First-principles data

According to r2SCAN+rVV10 + transition-state theory with a kT/h prefactor, a regular Ga–O bond near the Al<sub>2</sub>O<sub>3</sub>/Al<sub>0.25</sub>Ga<sub>0.75</sub>N(0001) interface (0.1 Å into the amorphous Al2O3 from interface 1, the Ga face, (0001), of Al0.25Ga0.75N against Al2O3, total charge 0, reaction: Ga-O + H2 → Ga-H + H-O) (remark: one path at one site in one model; not checked against measurements) has a log10 k<sub>f</sub> (k<sub>f</sub> in s⁻¹, ZPE-corrected) at 125 °C of -0.1, a log10 k<sub>f</sub> (k<sub>f</sub> in s⁻¹, ZPE-corrected) at 400 °C of 5.5, a base-10 logarithm of the reverse rate constant (s⁻¹) including zero-point energy at 125 °C of 7.1 and a base-10 logarithm of the reverse rate constant (s⁻¹) including zero-point energy at 400 °C of 9.7.
At the PBEsol level, a 4-atom Sn cluster on TiN(111), with a full layer of O in the places of the next N (lowest form found, unreacted with the surface) (remark: the same calculation in r2SCAN+rVV10 missed its lab check; the program warned about an electronic state; an idealized termination) shows an average energy per atom needed to remove all atoms of the cluster from the surface to vacuum as free atoms of 3.04 eV.
According to PBEsol, diffusion of the B interstitial or interstitialcy along the Σ5 (210)[001] symmetric tilt grain boundary in diamond-cubic Si (Q = 0) (remark: not checked against measurements; a filled level lies in the conduction band, so the defect's own charge may not be the cell's) has a [1-20] migration barrier of 1.11 eV, a migration barrier along the easiest direction, referenced to bulk of 0.36 eV and a migration barrier in the easiest direction minus the bulk's, plus the segregation energy of -0.25 eV.
According to rev-vdW-DF2, an ordered monolayer of the carboxylic acid C7H6O2 (R-COOH → RCOO* + ½ H2, R = phenyl) on (111) face of bare rhodium (4.6 molecules/nm², 2 per cell) (remark: not checked against measurements) has a reaction energy per molecule relative to the uncoated surface and gas-phase molecules (negative = favorable) of -1.18 eV, a ΔE<sub>rxn</sub> per unit area (vs uncoated surface + gas, negative if exothermic) of -5.4 eV/nm² and a work function Φ of the uncoated substrate of 5.46 eV.
At the r2SCAN on r2SCAN+rVV10 geometries level, a surface Mo atom (bonded to 10 Mo, and to Cl of the adsorbate; level with the adsorbate-free surface's top heavy atom; one of 9 alike) beside reacted GeCl4 (split into Ge (on Mo) and 4 × Cl (on Mo)) on clean (110) surface of molybdenum (coverage 0.89 × 10¹⁴ cm⁻²) (remark: other products may be lower) shows a Mo Bader charge (ground state) of 0.14 e, a q<sub>Bader</sub>(Mo) with the core hole (hole charge included) of -0.28 e and a highest minus lowest initial-state Mo 3d5/2 core-level shift (CLS) among like atoms of 0.10 eV.
According to r2SCAN on r2SCAN+rVV10 geometries, a slab model of the orthorhombic Pbcn Hf<sub>0.5</sub>Zr<sub>0.5</sub>O<sub>2</sub> (100) surface (free-standing, 6 cation layers) (planes indexed in a 4.9 × 5.7 × 5.2 Å lattice, alternating hafnium and zirconium planes, 2 F replacing oxygen at each of 1 site(s) per 30 Å² per face) (remark: not checked against measurements; the bare film is only metastable) has an E<sub>sub</sub> per substitution of 2 F for one O on the pristine slab, using HF and producing H<sub>2</sub>O (negative when energetically favoured) of -2.962 eV.
According to r2SCAN molecular dynamics, one impact of a neutral 25 eV Kr atom on Si0.5Ge0.5(100)-(2×1), with one Cl on each dimer atom (incident along the normal, on a line that passes 0.53 Å from Cl 2.0 Å above the top and 1.22 Å from Ge at the top, slab at 0 K, depths below the host's highest atom, negative above it) (remark: one trajectory, not a mean) has an increase in potential energy at t = 565 fs of 11.97 eV.
At the r2SCAN+rVV10 level, a surface Ga atom (bonded to 5 O, and to O of the adsorbate; 1.8 Å below the adsorbate-free surface's top heavy atom) beside the adsorbed product of the step O-GaEt2* + H2O → O-GaEt(OH)* + C2H6 (earlier: GaEt3 binds at O-H and loses Et as C2H6) on hydroxylated β-Ga<sub>2</sub>O<sub>3</sub>(010) at a terminal OH coverage of 5.8 nm⁻² and a bridging OH coverage of 5.8 nm⁻² (coverage 0.73 × 10¹⁴ cm⁻²) (remark: the product may have lower forms) shows a d<sub>min</sub>(Ga–O) of 1.89 angstrom, a length of the longest gallium–oxygen bond of 2.07 angstrom and a surface–adsorbate Ga–O bond length of 2.09 angstrom.